Simulation summary

Within DFT (PBEsol), monoclinic Bi<sub>2</sub>CuSn (C2/m) (at p = 0.5 GPa) is found to have an average DOS within approximately ±0.2 eV of the Fermi level of 0.514 states/eV per atom and an avg. Fermi velocity v<sub>F</sub> of 9.792 10⁵ m/s.

An ultrathin sheet of ZrTaSe<sub>4</sub> (biaxial in-plane strain ε = +0.8%) was studied in DFT (PBE), where its average DOS within approximately ±0.2 eV of the Fermi level equals 0.390 states/eV per atom.

Within PBE+D3(BJ), Ag2MnSiO4 (P-3m1) (+4.5% biaxial strain in the (0001) plane, other dimensions held) is found to have an average DOS within approximately ±0.2 eV of the Fermi level of 0.238 states/eV per atom, a spin polarization near E<sub>F</sub> of -62.88 %, a maximum spin magnetic moment on a single atom of 2.665 μ_B and an average in-plane stress (σ<sub>xx</sub> + σ<sub>yy</sub>)/2 (tensile > 0) of 13.36 GPa.

Within DFT (PBE), hexagonal HfRhGe (P-62m) is found to have an average DOS within approximately ±0.2 eV of the Fermi level of 0.632 states/eV per atom.

Within DFT (PBEsol), rhombohedral RhCo<sub>3</sub>Pt (R3m) ((0001) plane strained biaxially by +0.8%) is found to have an average DOS within approximately ±0.2 eV of the Fermi level of 1.284 states/eV per atom, a spin polarization near E<sub>F</sub> of -32.15 %, a maximum spin magnetic moment on a single atom of 1.786 μ_B, an E(ε) − E(0) of 2.396 meV atom⁻¹ and an average in-plane stress (σ<sub>xx</sub> + σ<sub>yy</sub>)/2 (tensile > 0) of 4.124 GPa.

ZrHf3Si2Ge2 (Pmm2) was studied in r2SCAN meta-GGA, where its average DOS within approximately ±0.2 eV of the Fermi level equals 0.371 states/eV per atom.

hexagonal SnAl<sub>2</sub> (P6<sub>2</sub>22) was studied in r2SCAN meta-GGA, where its average DOS within approximately ±0.2 eV of the Fermi level equals 0.449 states/eV per atom.

Within DFT (PBEsol), monoclinic NaNiSe<sub>2</sub> (C2/c) ((001) plane strained biaxially by -1%) is found to have an average DOS within approximately ±0.2 eV of the Fermi level of 0.631 states/eV per atom, an E(ε) − E(0) of 0.879 meV atom⁻¹ and an average in-plane stress (σ<sub>xx</sub> + σ<sub>yy</sub>)/2 (tensile > 0) of -0.691 GPa.